DFT results

According to r2SCAN+rVV10, pyridine adsorbed on bare α-quartz SiO2(0001), closed by siloxane bridges (coverage 0.70 per nm², intact) has a net charge of the adsorbed species by Bader partitioning of 0.02 e and a vacuum-level change caused by the adsorbate of -0.12 eV.

At the LAK on r2SCAN geometries level, an O atom (bonded to 3 In and 1 Zn; 3.27 Å from the defect) at an O vacancy holding one H (charge -1; as H on metal; the missing O was bonded to 2 In and 1 Ga; nearest metals Ga at 1.8 Å, In at 2.2 Å, In at 2.5 Å, Ga at 3.2 Å and In at 3.5 Å) in amorphous InGaZnO4 of low density (5.24 g/cm³) (remark: such values missed their lab check; a learned potential made the glass; metals trap two of the electrons, and in HSE06 such forms are almost never as stable as charge +1; includes a lasting rearrangement of the glass) shows a ¹⁷O QCC (C_Q) of -0.77 MHz.

At the RPBE + defect scattering theory level, the point defect V_Zr in zirconium silicide (ZrSi2) (Cmcm, No. 63) (remark: not checked against measurements) shows a Tr(Δρ_0)/(3c) (c → 0) of 40.7 μΩ cm per at.%.

According to r2SCAN on HSE06 geometries, a vacancy of Ga next to a vacancy of N in wurtzite GaN (P63mc) (charge +3, spin 3/2, about Cs symmetry, nucleus: Ga with 4 N at 1.93 to 1.95 Å, 1.93 Å from the atom with the most spin, mean of 2 alike) (remark: a state with opposed spins is lower; the ground state is unsure) has a ⁶⁹Ga nuclear quadrupole coupling eQV_zz/h of -9.16 MHz and a site spin magnetisation (Voronoi-cell integration) of -0.006 electrons.

According to CCSD(T)//ωB97X-D3(BJ), the gas-phase dissociative electron attachment e⁻ + SnH3(OiPr) → SnH2(OiPr) + H⁻ (remark: not checked against measurements) has an E_th (thermochemical, 0 K) of 2.43 eV.

According to HISS, interstitial O in a non-crystalline In-Ga-Zn mixed oxide (In:Ga:Zn = 2:1:2 by moles of metal) (peroxo site, q = 0 geometry: d(O–Zn) = 1.95 Å, d(O–In) = 2.14 Å, d(O′–In) = 2.17 and 2.34 Å) (remark: a learned potential made the glass; not checked against measurements, and a related check on crystals missed; a single hole may be bound too weakly; one site in one model) has a (−1/0) level's depth below the conduction band minimum of 0.37 eV, a (−2/−1) level's depth below the conduction band minimum of 1.42 eV, a (−1/0) level relative to the valence band maximum of 2.96 eV and a (−2/−1) level relative to the valence band maximum of 1.90 eV.

According to transition-state theory on optB88-vdW//r2SCAN+rVV10, the reaction Ru(tmm)(CO)3 → Ru(tmm)(CO)2* + CO (Ru(tmm)(CO)3 = tricarbonyl(trimethylenemethane)ruthenium) at a full inhibitor layer of acetic acid (bound by AcOH + OH* → C2H3O2* + H2O; 4.1 per nm²) on amorphous MoO3, OH coverage 4.1 nm⁻² (native MoOx model) (1.46 nm² surface unit cell, gas-phase pressure of 10 Pa) (remark: not checked against measurements; a structure isn't fully relaxed; from a constrained structure, not a true saddle; one patch of a glass that a learned potential made; the reference layer relaxed to a lower form; with estimated vibrations) has a log10 of the net turnover frequency in s⁻¹ at 150 °C, neglecting competing reactions of -12.1, a log10 of the net turnover frequency in s⁻¹ at 250 °C, neglecting competing reactions of -9.8 and a log10 of the net turnover frequency in s⁻¹ at 350 °C, neglecting competing reactions of -8.2.

According to transition-state theory on rev-vdW-DF2//r2SCAN+rVV10, the etch step (*Si)3Si• + HCl(g) → (*Si)3SiCl + H(g) (the dangling bond taking Cl from HCl) on (111)-oriented silicon in which every top surface atom carries one H atom (in-plane cell area of 1.15 nm²) (remark: r2SCAN+rVV10 missed its lab check on barriers; semilocal DFT tends to lower or remove radicals' barriers) has a log₁₀[r(1 Torr, 25 °C)/s⁻¹] for reaction from the gas phase (r per free site) of -2.5, a log₁₀[r(1 Torr, 250 °C)/s⁻¹] for reaction from the gas phase (r per free site) of 0.2, a log₁₀[r(1 Torr, 600 °C)/s⁻¹] for reaction from the gas phase (r per free site) of 1.9, a log₁₀[k(25 °C)/s⁻¹] for reaction from the adsorbed complex of 3.1 and a log₁₀[k(250 °C)/s⁻¹] for reaction from the adsorbed complex of 7.3.

According to r2SCAN meta-GGA, a Ge dangling bond bonded to two Si atoms and one Ge atom near the interface between SiO2 and fully relaxed Si0.5Ge0.5(001) (0.9 Å into the Si0.5Ge0.5 from interface 1, total charge +1, reaction: Ge-H + H on an anion → bare Ge + H2) (remark: one path at one site in one model; the same calculation in HSE06 missed its lab check) has an E_TS − E_FS of 0.52 eV.

According to B2GP-PLYP-D3(BJ)//ωB97X-D3(BJ), the gas-phase dissociative electron attachment e⁻ + In(allyl)3 → In(allyl)2 + allyl⁻ (remark: not checked against measurements) has an E_th (thermochemical, 0 K) of 1.44 eV.

According to rev-vdW-DF2, the dissociation of adsorbed Cp into cyclo[CCHCHCHCH]* and H* on the Hf/N-terminated HfN(100) surface (remark: not checked against measurements; the program warned about an electronic state) has a ΔE_rxn (species adsorbed separately) of 0.37 eV.

At the DFT (PBEsol) level, S occupying a Co site at the coincidence-site-lattice Σ5 (310)[001] symmetric tilt boundary in fluorite CoSi2 (solute concentration at the boundary of 1 atom/0.89 nm²) (remark: not checked against measurements; a lower, rearranged form isn't counted) shows a solute segregation energy to the energetically preferred site from a substitutional site in bulk CoSi2 (negative if bound) of -0.41 eV.